First-principles data

formula; case; method; Wiberg bond order of the W–O bond to the ligand; Wiberg bond index between tungsten and the oxo oxygen; smallest W–O(hydroxide) Wiberg bond index (WBI); highest WBI among the W–OH bonds; minimum W–water Wiberg bond order; largest W–O(water) Wiberg bond index
aqueous-phase [WO(H3SiO4)(OH)2(H2O)2]; "distorted octahedral, doublet, ligand bound by 1 O, protonated at O ×3; ligand, in any protonation state: silicate"; ωB97M-V/SMD//B3LYP-D4 with no outer waters; 0.57; 1.76; 0.72; 0.77; 0.18; 0.34